Computed values

Task: estimate the r²SCAN+rVV10 result for a monoclinic ZrS$_3$(001)/monoclinic TaON(100) junction.
Answer: work of separation 0.302 J/m^2, shortest film–substrate distance 2.95 Å and potential step due to the interface dipole -0.190 eV

Q: What does r²SCAN+rVV10 with HSE06 band edges give for fcc Cu(111)/monoclinic Y$_2$GeO$_5$(20-1), fit 3 (remark: this method failed a lab check: a barrier's change between two metals on one substrate)?
A: The Schottky barrier height for electrons is 1.96 eV and the Schottky barrier height for holes is 3.90 eV.

Task: estimate the r²SCAN+rVV10 result for a trigonal SrZn$_2$As$_2$(0001)/polar orthorhombic ZrO$_2$(100) junction.
Answer: work of separation 0.870 J/m^2, shortest film–substrate distance 2.00 Å and potential step due to the interface dipole 0.505 eV

Q: What does r²SCAN+rVV10 with HSE06 band edges give for layered hexagonal MgMoN$_2$(10-12) covered by B1 MgO(100)?
A: The valence band offset (film relative to the substrate) is -3.33 eV and the conduction band offset (film relative to the substrate) is 2.08 eV.

Q: What does r²SCAN+rVV10 give for two-layer MnTe$_2$?
A: The out-of-plane interlayer stiffness is 70.0 GPa/nm, the shear stiffness per unit area is 22.6 GPa/nm and the interlayer gap between outermost atomic planes is 3.04 Å.

Q: What does DFT (LDA) give for bismuth monotelluride in P-3m1?
A: The compression modulus is 44 GPa.

Task: estimate the r²SCAN+rVV10 result for an orthorhombic LaGaO$_3$(100)/cubic AlAs(110) junction.
Answer: work of separation 1.96 J/m^2, shortest film–substrate distance 1.82 Å and potential step due to the interface dipole -2.19 eV

Task: estimate the r²SCAN+rVV10 result for an orthorhombic V$_3$B$_4$(001)/defect chalcopyrite ZnAl$_2$Se$_4$(100) junction.
Answer: shortest film–substrate distance 2.26 Å and potential step due to the interface dipole -1.75 eV

Q: What does r²SCAN+rVV10 with HSE06 band edges give for hexagonal CaP(10-10) covered by cubic Si(100)?
A: The valence band offset (film relative to the substrate) is -0.0278 eV and the conduction band offset (film relative to the substrate) is 0.0612 eV.

Q: What does r²SCAN+rVV10 give for a B2 NdCd(111)/trigonal SrMg$_2$N$_2$(0001) junction?
A: The shortest film–substrate distance is 2.35 Å and the potential step due to the interface dipole is 0.444 eV.

Q: What does a dielectric-dependent hybrid + spin-orbit coupling give for the Pb$_{0.5}$Sr$_{0.5}$TiO$_3$–SrTiO$_3$ heterointerface, pseudomorphic on SrTiO$_3$(001) (remark: this method failed a lab check: barrier for electrons)?
A: The conduction band offset (second layer relative to the first layer) is 0.0679 eV.

Task: estimate the HSE06 + spin-orbit coupling result for the InP$_{0.5625}$As$_{0.4375}$–Al$_{0.1875}$In$_{0.8125}$P heterointerface, pseudomorphic on InP(001).
Answer: conduction band offset (second layer relative to the first layer) 0.455 eV, valence band offset (first layer relative to the second layer) 0.324 eV, calculated band gap of the first layer 0.896 eV and calculated band gap of the second layer 1.68 eV